{"formula": "NiRh4CuAl2", "sg": "P4/mmm", "xc": "DFT-r2SCAN", "magnetisation [T]": 0.27, "spin polarisation at Fermi level [%]": -8}